First-principles data

| compound | space group | theory | remark | net spin moment [μB per atom] |
|---|---|---|---|---|
| TiLaTlO4 | P4/nmm | HSE06 | - | 0.00 |
| YAuIn | P-62m | r2SCAN | - | 0.00 |
| Sn3CdNi3Nb2 | C222 | r2SCAN | - | 0.00 |
| UTh3Sb5 | P63/mcm | r²SCAN+rVV10 | - | 0.00 |
| FeMoB2 | Pnma | r2SCAN | - | 0.00 |
| GaMoFe2 | Fm-3m | r2SCAN | - | 0.00 |
| BeFeK2H6 | P-3m1 | r2SCAN | - | 0.00 |
| PtSiS | Pca21 | r2SCAN | - | 0.00 |
| Cr2SrBaSe4 | Pmmn | PBE | - | 0.00 |
| GaInLiNaTe4 | I-4 | r²SCAN+rVV10 | - | 0.00 |
| SrBe2P2O8 | P321 | r2SCAN | - | 0.00 |
| InCa2KBr6 | Amm2 | r²SCAN+rVV10 | - | 0.00 |
| Ga4NiEu | Cmcm | r2SCAN | - | 0.00 |
| FeCuBr4 | P-42c | r2SCAN | - | 0.00 |
| PaFe2P2 | I4/mmm | r2SCAN | - | 0.00 |
| Mn2ThAsN | Cmcm | r²SCAN+rVV10 | - | 0.04 |
| Co3O4 | Cmmm | r²SCAN+U+rVV10 | - | 0.00 |
| FeCaO2Cl | Cmcm | r²SCAN+U | - | 0.00 |
| MnCoS2 | P-4m2 | r²SCAN+rVV10 | the magnetic order is undecided | 0.50 |
| Li4Cu2Te3 | I4/mmm | PBE | - | 0.00 |
| KMnFeS3 | C2221 | r²SCAN+rVV10 | - | 0.00 |
| LiScCo4 | F-43m | r2SCAN | - | 0.96 |
| MnMgCl4 | P21212 | r²SCAN+U | - | 0.00 |
| C15 Ir2La | - | PBE | - | 0.00 |
| RhAs2 | P21/c | r2SCAN | - | 0.00 |
| CdBa4S5 | R-3m | r²SCAN+rVV10 | - | 0.00 |
| LiTi2O3 | Immm | r2SCAN | - | 0.00 |
| La3SbO3F3 | R3m | r²SCAN+rVV10 | - | 0.00 |
| TiO | Pm-3m | PBE | - | 0.00 |
| KZnP | P63/mmc | LAK | - | 0.00 |
| FeCaPH | P4/nmm | r2SCAN | - | 0.00 |
| FeCaNaH6 | F-43m | r2SCAN | - | 0.00 |